Computed values

Crystal & System & Theory & Remark & Result \\
\hline
amorphous InGaZnO4 with 6.9 OH per 100 Å² of surface & reaction SiMe3(NMe2) → SiMe3* + NMe2* (SiMe3(NMe2) = (dimethylamino)trimethylsilane), 1.16 nm² cell & r2SCAN+rVV10 & one patch of a glass that a learned potential made; the slab has a lower form & Bader charge of the reacting O atom at the transition state -1.37 e; Bader charge of the reacting Ga atom at the transition state 1.93 e; Bader charge of the reacting Si atom at the transition state 2.97 e; Bader charge of the reacting N atom at the transition state -1.39 e \\
gas-phase reaction Sc(OMe)3 + NH3 → Sc(NH2)(OMe)2 + MeOH & - & transition-state theory on CCSD(T)//PBE0-D3(BJ) & not checked against measurements; the saddle lies below the separated products; the reactants first form a complex; the barrier from the reactants' complex may be much higher & log10 of the pseudo-first-order rate constant in s⁻¹ at 100 Pa of co-reactant and 200 °C -0.5; log10 of the pseudo-first-order rate constant in s⁻¹ at 100 Pa of co-reactant and 300 °C 1.0; log10 of the pseudo-first-order rate constant in s⁻¹ at 100 Pa of co-reactant and 400 °C 2.0 \\
Sc,Ta co-doped antipolar orthorhombic Pbca Hf0.5Zr0.5O2 with 6.25% Sc and 6.25% Ta on the cation sites & stress-free, one quasi-random Hf14Zr14Sc2Ta2O64 cell & r2SCAN+rVV10 & - & volume per cation site 33.01 Å^3 \\
gaseous Ru(cyclo[C(CHCH3)CHCHCHCH])(EtCp) & - & ωB97X-D3(BJ) & - & electric dipole magnitude 0.50 D \\
silicon substituting for cobalt at the B20 CoSi(001)–O-terminated α-quartz SiO2(0001) coincidence interface & substituting on the most compressed Co site, one antisite atom per 1.54 nm², matched at 8:7 surface cells, rotated by 0°, SiO2 strained by 2.9% and 1.8% & r²SCAN & not checked against measurements; an idealized interface, with no sites tried inside the SiO2; the partner has distorted; the host has moments that may be an artifact; the interface was relaxed in a higher electronic state & segregation energy E_seg (zero: solute substituting in bulk CoSi, negative: bound) -0.58 eV \\
PO adsorbed at the (011) face of PtSi with Si termination (axis convention b < a < c) & - & rev-vdW-DF2 & - & shortest adsorbate-to-substrate O–Si bond distance 1.69 Å; shortest adsorbate-to-substrate P–Si bond distance 2.35 Å; shortest adsorbate-to-substrate P–Pt bond distance 2.49 Å; O-P bond length of the adsorbed species 1.70 Å \\
CH4 adsorbed on hydroxylated monoclinic HfO2(001) with 7.6 × 10¹⁴ bridging OH per cm² & coverage 0.95 per nm², intact & r2SCAN+rVV10 & - & slab deformation energy 0.00 eV; deformation energy of the adsorbate 0.00 eV; interaction energy of the deformed adsorbate and surface -0.24 eV; nonlocal vdW term of the adsorption energy -0.13 eV; ΔZPE_ads 0.03 eV; highest harmonic vibrational frequency of the adsorbate 3148 1/cm \\
N on O's site in amorphous In-Ga oxide (In:Ga = 2:1) & at an O site originally bonded to Ga at 1.85 Å, In at 2.17 Å, In at 2.18 Å, Ga at 2.23 Å & DD-PBE0 & a learned potential made the glass; not checked against measurements, and a related check on crystals missed; one site in one model & E_CBM - E(+/−) 0.96 eV; E(+/−) - E_VBM 2.14 eV \\
the gas-phase silylation MoO2Cl2 + Si2Cl6 → MoO2(SiCl3)Cl + SiCl4 & - & PBE0-D3(BJ)//ωB97X-D3(BJ) & not checked against measurements; a species has a lower, rearranged form & reaction enthalpy ΔH_r (298 K) 30.2 kJ/mol \\
CHCCHCHCCH adsorbed on Ru(10-11) & - & rev-vdW-DF2 & this method missed its lab check & chemisorption or physisorption energy (negative if bound) -6.84 eV; formation energy relative to CH4(g) and H2(g) 4.57 eV \\
(CH3)2NNH2* → N(CH3)2* + NH2* on the N-terminated ε-TaN(10-11) surface & - & RPBE//rev-vdW-DF2 & not checked against measurements & surface reaction energy ΔE, each adsorbate in its own cell -3.34 eV \\
gaseous Ir(hfac) & name: (hexafluoroacetylacetonato)iridium & ωB97M-V without VV10//ωB97X-D3(BJ) & not checked against measurements & electronic contribution to the mean static polarizability 17.3 Å^3 \\
CH2N(ads) on HfN(100) with Hf/N termination & - & RPBE//rev-vdW-DF2 & the same calculation in rev-vdW-DF2 missed its lab check; the program warned about an electronic state & formation energy relative to CH4(g), NH3(g) and H2(g) 1.50 eV \\
amorphous In-Ga-Zn oxide (In:Ga:Zn = 2:1:1) & O atom (bonded to 2 In and 1 Ga; 3.53 Å from the defect) at interstitial H (charge -1; as a hydroxyl; nearest metals Ga at 2.4 Å, Zn at 2.5 Å, In at 2.6 Å, Zn at 2.7 Å and Ga at 3.1 Å) & HSE06 on r2SCAN geometries & such values missed their lab check; a learned potential made the glass; metals trap two of the electrons, and in HSE06 such forms are almost never as stable as charge +1; includes a lasting rearrangement of the glass & ¹⁷O quadrupolar coupling constant C_Q 5.27 MHz \\
amorphous Al2O3 on single-layer MoS2 & O atom (bonded to 1 H at 0.96 Å and 2 Al at 1.82 to 1.88 Å; 0.5 Å from the defect's centre; 1.9 Å into the amorphous Al2O3 from the interface) at an O dangling bond (backed by two Al) with added H (charge 0; 1.7 Å into the amorphous Al2O3 from the interface) in a stack & r2SCAN ΔSCF on HSE06+D3(BJ) geometries & atoms' shifts narrowly missed their lab check; one small model of the interface; includes a wider rearrangement of the stack & O 1s binding energy shift relative to the average inside the defect-free amorphous Al2O3 1.70 eV \\
elemental silicon-I & Zr_{i} defect, in the lowest form on its migration path & HSE06 & the same calculation in r2SCAN missed its lab check & relaxation volume for q = +1, E_F at the VBM 15.7 Å^3; ΔV_rel (q = +1, E_F = E_C) 12.8 Å^3 \\